Crystal, Space group, Case, Theory, Result
SmAs2O4Br, P4/mmm, -, PBEsol, softest optical mode frequency at q = 0 (negative if unstable) -187.9 cm-1
CoNi7, Fm-3m, -, EAM (force field), softest optical mode frequency at q = 0 (negative if unstable) 138.8 cm-1
MgCd2ZnO4, R3m, -, PBEsol, softest optical mode frequency at q = 0 (negative if unstable) 30.88 cm-1
Cs2NaInBr4, P2/m, -, SevenNet-l3i5 (machine-learned potential), softest optical mode frequency at q = 0 (negative if unstable) 19.63 cm-1
VGeO4, I-4, -1% [001] uniaxial strain, HSE06, softest optical mode frequency at q = 0 (negative if unstable) 130.6 cm-1
ZrSi2C3, Pmm2, -, PET-OMAD-S (machine-learned potential), softest optical mode frequency at q = 0 (negative if unstable) 96.56 cm-1
ScAgO, P4/nmm, -, AM05, softest optical mode frequency at q = 0 (negative if unstable) 62.88 cm-1
KIrS2, R3m, -1.5% [0001] uniaxial strain, PBEsol, softest optical mode frequency at q = 0 (negative if unstable) 109.9 cm-1
InAl3P3As, Pmm2, at 4.5 GPa, PBEsol, softest optical mode frequency at q = 0 (negative if unstable) 65.79 cm-1; average electronic part of the relative permittivity 9.027; direction-averaged n(0) 3.004
CuZn2WAs4, I-42m, -, PBEsol, softest optical mode frequency at q = 0 (negative if unstable) 43.05 cm-1
Mo2STe3, P-3m1, -, rVV10, softest optical mode frequency at q = 0 (negative if unstable) 14.24 cm-1
TiZn2Si, P4/mmm, -, HSEsol, softest optical mode frequency at q = 0 (negative if unstable) 161.2 cm-1
CsRbTe, P4/nmm, -, r2SCAN, softest optical mode frequency at q = 0 (negative if unstable) 40.53 cm-1; average electronic part of the relative permittivity 3.258; direction-averaged n(0) 1.805; birefringence (n_e − n_o) 0.003
CoAuCu, P3m1, "biaxially strained by +3% in the (11-20) plane, cell otherwise fixed", EAM (force field), softest optical mode frequency at q = 0 (negative if unstable) 60.77 cm-1
Ni2In-type Zr2Al, -, -, r2SCAN, softest optical mode frequency at q = 0 (negative if unstable) 111.9 cm-1
indium(II) sulfide, R-3m, sheared by +4.5% between the [11-20] and [0001] axes, HSE06+D3, softest optical mode frequency at q = 0 (negative if unstable) 45.73 cm-1
enargite-type copper(I) tetrathiophosphate, -, -, PBEsol, softest optical mode frequency at q = 0 (negative if unstable) 66.12 cm-1
CdAt2, R-3m, -, PET-MAD-S 1.6+D3(BJ) (machine-learned potential), softest optical mode frequency at q = 0 (negative if unstable) 39.27 cm-1
MnCuGa, P6_3/mmc, "biaxially strained by +2.4% in the (11-20) plane, cell otherwise fixed", PBEsol, softest optical mode frequency at q = 0 (negative if unstable) 67.58 cm-1
ordered Mg0.4Zn0.6O, Imm2, -, PET-OMAD-S (machine-learned potential), "softest optical mode frequency at q = 0 (negative if unstable) 82.88 cm-1; directionally averaged lattice thermal conductivity κ_L at room temperature 24.53 W/(m K); mean phonon thermal conductivity κ_ph at room temperature, excluding phonon-isotope scattering 26.07 W/(m K)"
PdPtIn2, Fm-3m, -, HSE06, softest optical mode frequency at q = 0 (negative if unstable) 80.88 cm-1
NiCuAl, Cmcm, "biaxially strained by +2.4% in the (010) plane, cell otherwise fixed", PET-OMat-S (machine-learned potential), softest optical mode frequency at q = 0 (negative if unstable) 48.29 cm-1
full-Heusler VFe2Si, -, at 7.5 GPa, LDA, softest optical mode frequency at q = 0 (negative if unstable) 268.9 cm-1
Cu2SiS3, Cmc2_1, -1% [100] uniaxial strain, r2SCAN, softest optical mode frequency at q = 0 (negative if unstable) 69.71 cm-1; average electronic part of the relative permittivity 7.839; direction-averaged n(0) 2.800